Calculated properties

We ran DFT-HSE06 on Se substituting for S (5-fold site) in SnGe3S2Te2 (Pm) (1 in 8) and found that its substitution energy is -0.06 eV. When an iron dopant on a mercury site in mercury monoxide (HgO) (P3221) (1-in-12 replacement) is calculated with BEEF-vdW (remark: doubtful: it includes the strain energy of another functional's geometry), the substitution energy is -1.47 eV. We ran DFT-r2SCAN on a rhodium dopant on a zinc site in chalcopyrite zinc tin diarsenide (I-42d) (1-in-8 replacement) (remark: doubtful) and found that its substitution energy is 1.12 eV. We ran DFT-HSE06 on a gallium dopant on an aluminum site in AlCu2Zr5 (C2/m) (1-in-4 replacement) and found that its substitution energy is -0.11 eV. We ran N12 on Al substituting for Mn in Mg3MnO4 (Cmmm) (1 in 8) (remark: doubtful: it includes the strain energy of another functional's geometry) and found that its substitution energy is -1.80 eV. We ran DFT-PBEsol on a molybdenum dopant on a zirconium site (site 2 of 2) in HfN4SrZr2 (R3m) (1-in-8 replacement) (remark: doubtful) and found that its substitution energy is 3.04 eV. We ran DFT-r2SCAN on Pd substituting for Li in RbLiMoO4 (Cc) (1 in 4) and found that its substitution energy is 4.81 eV. When a calcium dopant on a magnesium site in Hg2MgSe5Zn2 (I-4m2) (1-in-5 replacement) is calculated with PET-MAD-S 1.6 (machine-learned potential), the substitution energy is -0.85 eV. We ran DFT (LDA) on Cd substituting for Hg in CuHg2GaSe4 (I-42m) (1 in 8) (remark: doubtful: it includes the strain energy of another functional's geometry) and found that its substitution energy is -0.64 eV. We ran DFT-r2SCAN on an yttrium dopant on a lanthanum site (15-fold site) in La4Pd2Sn5 (C2/m) (1-in-12 replacement) and found that its substitution energy is 0.36 eV. When a bromine dopant on a tellurium site in Hf2Te3 (R-3) (1-in-18 replacement) is calculated with DFT-PBEsol, the substitution energy is 0.07 eV. We ran DFT-r2SCAN on Nb substituting for Si in Cu2ZnSiSe4 (Pmn21) (1 in 4) and found that its substitution energy is -0.10 eV. We ran DFT-HSE06 on an indium dopant on an aluminum site in A15 AlMo3 (1-in-8 replacement) and found that its substitution energy is 1.80 eV. When a tin dopant on a lead site in AlNbO6Pb2 (Fm-3m) (1-in-8 replacement) is calculated with DFT-HSE06, the substitution energy is 0.42 eV. We ran DFT-PBEsol on an iodine dopant on a sulfur site (site 2 of 6) in Cd3S6Te2Zn5 (P3m1) (1-in-18 replacement) and found that its substitution energy is 1.47 eV. We ran DFT-PBEsol on As substituting for Sb in BaSb2B2O7 (R32) (1 in 8) and found that its substitution energy is -0.11 eV. When a selenium dopant on a bromine site (next to 2 Ca) in Br4CaRb2 (C2/m) (1-in-20 replacement) is calculated with r2SCAN+D3(BJ)-ATM (remark: doubtful: it includes the strain energy of another functional's geometry), the substitution energy is 2.78 eV. We ran DFT-r2SCAN on a zinc dopant on a gallium site in Al3GaN2P2 (P3m1) (1-in-4 replacement) and found that its substitution energy is 0.27 eV. When Ni substituting for Ru in Ru2B3 (P63/mmc) (1 in 16) is calculated with DFT-r2SCAN, the substitution energy is 1.54 eV. When Al substituting for Sn (next to 3 Ge and 1 Si) in Sn2Ge7Si7 (Pm) (1 in 4) is calculated with r2SCAN+rVV10 (remark: doubtful: it includes the strain energy of another functional's geometry), the substitution energy is -0.15 eV. When Te substituting for Cl in Cs4HClBr2 (P2/m) (1 in 4) is calculated with r2SCAN+D4 (remark: doubtful: it includes the strain energy of another functional's geometry), the substitution energy is 3.71 eV. We ran MACE-MPA-0 (machine-learned potential) on a palladium dopant on a germanium site in Ge3Y5 (P63/mcm) (1-in-12 replacement) and found that its substitution energy is 0.86 eV. We ran DFT-HSE06 on a barium dopant on a calcium site in Ca2InNi4Sb3 (C222) (1-in-6 replacement) (remark: doubtful: it includes the strain energy of another functional's geometry) and found that its substitution energy is 0.18 eV. We ran HSE06+D3(BJ) on Sb substituting for S (site 5 of 6) in anorpiment (As2S3) (P-1) (1 in 24) (remark: doubtful: it includes the strain energy of another functional's geometry) and found that its substitution energy is 1.65 eV.